Calculated properties

At the r2SCAN level, OsRe5Ti14ScB18 in Amm2, #38 shows a K0 of 256 GPa. At the r2SCAN+rVV10 level, CaS(100)/Ca2ZnN2(001) shows an ideal work of separation (W_sep) of 0.514 J/m2, a shortest interatomic distance across the interface of 2.46 angstrom and an interfacial dipole of 0.603 eV. At the r2SCAN level, Ca2HfSnO6 in P21/c shows an average volume per atom of 12.5 Å^3/atom. According to r2SCAN+rVV10, RuO2(100)/Hf3AlN(001), coincidence cell 2 has an ideal work of separation (W_sep) of 5.86 J/m2, a shortest interatomic distance across the interface of 1.91 angstrom and a work function difference (RuO2 minus Hf3AlN) of 2.09 eV. At the r2SCAN+rVV10 level, TaC(100)/TiAl3(001), coincidence cell 2 shows an ideal work of separation (W_sep) of 2.79 J/m2, a shortest interatomic distance across the interface of 2.15 angstrom and a work function difference (TaC minus TiAl3) of -0.705 eV. At the r2SCAN+rVV10 with HSE06 band edges level, the MgTe(10-10)/hexagonal CdS(11-20) heterojunction shows a valence band discontinuity ΔEv (positive if higher in MgTe) of 0.579 eV and a conduction band discontinuity ΔEc (positive if higher in MgTe) of 1.50 eV. At the HSE06 + SOC level, Al0.25Ga0.75As/Al0.0625Ga0.9375As0.5625Sb0.4375 grown on GaAs(001) shows a conduction band discontinuity ΔEc (positive if higher in Al0.0625Ga0.9375As0.5625Sb0.4375) of 0.0188 eV, a valence band discontinuity ΔEv (positive if higher in Al0.25Ga0.75As) of -0.715 eV, a computed band gap Eg of Al0.25Ga0.75As of 1.62 eV and a computed band gap Eg of Al0.0625Ga0.9375As0.5625Sb0.4375 of 0.927 eV. According to r2SCAN+rVV10, Co2FeAl(100)/MgS(100) (remark: this method failed a lab check: work of separation) has an ideal work of separation (W_sep) of 1.53 J/m2. According to r2SCAN+rVV10, WC(10-10)/AlN(10-10) has a shortest interatomic distance across the interface of 1.57 angstrom and an interfacial dipole of 1.45 eV. According to r2SCAN+rVV10, bcc W(110)/tetragonal HfO2(100), coincidence cell 2 has a shortest interatomic distance across the interface of 2.05 angstrom and an interfacial dipole of 2.09 eV. At the r2SCAN level, lutetium boride (LuB3) in Amm2, #38 shows a ρ of 8.30 g cm⁻³, an E_coh of 6.32 eV per atom and a total DOS at the Fermi energy of 0.145 per eV per atom. According to r2SCAN+rVV10 with HSE06 band edges, TiS2/1L-GaS (remark: this method failed a lab check: a barrier's change between two contacts, against spectra) has an Ec − EF at the interface of 2.28 eV and an EF − Ev at the interface of 0.999 eV. According to r2SCAN, hafnium tantalum carbide (Hf3Ta5C4) in Pmc2_1, #26 has a ρ of 14.09 g cm⁻³, a signed distance to the hull of all other phases (positive above) of 72 meV atom⁻¹, an E_coh of 8.11 eV per atom and a total DOS at the Fermi energy of 0.45 per eV per atom. At the r2SCAN+rVV10 level, RhSi(100)/Zr3GeO8(101) shows a shortest interatomic distance across the interface of 1.72 angstrom and an interfacial dipole of 1.23 eV. According to r2SCAN+rVV10 with HSE06 band edges, the BaF2(110)/PdSe2(001) heterojunction has a valence band discontinuity ΔEv (positive if higher in BaF2) of -3.33 eV. At the HSE06 + SOC level, Ge/Si0.78125Ge0.21875 on Ge(001) shows a conduction band discontinuity ΔEc (positive if higher in Si0.78125Ge0.21875) of -0.592 eV, a valence band discontinuity ΔEv (positive if higher in Ge) of 0.415 eV, a computed band gap Eg of Ge of 0.716 eV and a computed band gap Eg of Si0.78125Ge0.21875 of 0.539 eV. According to r2SCAN+rVV10 with HSE06 band edges, P4/nmm SnO(001) on C2/m AlNbO4(20-1) has a valence band discontinuity ΔEv (positive if higher in SnO) of 2.55 eV and a conduction band discontinuity ΔEc (positive if higher in SnO) of -2.32 eV. At the r2SCAN+rVV10 level, Fe2B(101)/Co2B(101) shows an ideal work of separation (W_sep) of 6.21 J/m2, a shortest interatomic distance across the interface of 2.05 angstrom and a work function difference (Fe2B minus Co2B) of -0.293 eV. At the r2SCAN+rVV10 with HSE06 band edges level, the CaO(100)/RbBr(100) heterojunction shows a valence band discontinuity ΔEv (positive if higher in CaO) of 1.68 eV and a conduction band discontinuity ΔEc (positive if higher in CaO) of 1.63 eV. According to r2SCAN+rVV10, P-3m1 MgCl2(0001) on R-3m Sb2Te3(0001) has an ideal work of separation (W_sep) of 0.172 J/m2, a shortest interatomic distance across the interface of 3.72 angstrom and an interfacial dipole of -0.0367 eV. According to r2SCAN+rVV10 with HSE06 band edges, the KCl(110)/BeSe(110) heterojunction has a valence band discontinuity ΔEv (positive if higher in KCl) of -2.73 eV and a conduction band discontinuity ΔEc (positive if higher in KCl) of 0.526 eV. According to r2SCAN+rVV10 with HSE06 band edges, monolayer WS2 on RuO2(110) (remark: this method failed a lab check: a barrier's change between two contacts, against spectra) has an Ec − EF at the interface of 1.49 eV and an EF − Ev at the interface of 0.572 eV. At the HSE06 + SOC level, In0.5Al0.125Ga0.375As/InP grown on InP(001) shows a conduction band discontinuity ΔEc (positive if higher in InP) of 0.183 eV, a valence band discontinuity ΔEv (positive if higher in In0.5Al0.125Ga0.375As) of 0.377 eV, a computed band gap Eg of In0.5Al0.125Ga0.375As of 0.825 eV and a computed band gap Eg of InP of 1.38 eV. At the r2SCAN+rVV10 level, Ta(110)/WSi2(001), coincidence cell 2 shows an ideal work of separation (W_sep) of 4.69 J/m2, a shortest interatomic distance across the interface of 2.40 angstrom and a work function difference (Ta minus WSi2) of 0.348 eV. At the r2SCAN+rVV10 with HSE06 band edges level, the CsCl(110)/BaZnO2(10-10) heterojunction, coincidence cell 4 shows a valence band discontinuity ΔEv (positive if higher in CsCl) of -1.53 eV and a conduction band discontinuity ΔEc (positive if higher in CsCl) of 1.08 eV. According to r2SCAN+rVV10 with HSE06 band edges, the SrHfO3(101)/tetragonal HfO2(001) heterojunction has a valence band discontinuity ΔEv (positive if higher in SrHfO3) of 1.36 eV and a conduction band discontinuity ΔEc (positive if higher in SrHfO3) of 0.797 eV. At the r2SCAN+rVV10 with HSE06 band edges level, Fm-3m NaF(100) on Fm-3m BaS(100), fit 2 shows a valence band discontinuity ΔEv (positive if higher in NaF) of -3.89 eV and a conduction band discontinuity ΔEc (positive if higher in NaF) of 1.88 eV. At the r2SCAN level, W2Ni3P in P63/mmc shows a shear modulus of elasticity of 150 GPa and a Young's modulus of 385 GPa. At the r2SCAN+rVV10 with HSE06 band edges level, NbRu(111)/InF3(01-12), coincidence cell 2 (remark: this method failed a lab check: a barrier's change between two metals on one substrate) shows an Ec − EF at the interface of 0.273 eV and an EF − Ev at the interface of 6.16 eV. According to r2SCAN, H in Al at 600 K has a segregation free energy at grain boundaries (ΔF_seg) of -0.218 eV, an E_seg at the most stable site of -0.359 eV and a volume change per dissolved impurity atom of 4.23 Å3. According to r2SCAN, VSi2 on InGaAs2(110) has a γ_int of 1.56 J/m2. At the r2SCAN+rVV10 level, Fm-3m MgS(100) on Ima2 Ca2Al2O5(110) shows an ideal work of separation (W_sep) of 0.981 J/m2, a shortest interatomic distance across the interface of 1.94 angstrom and an interfacial dipole of 0.294 eV.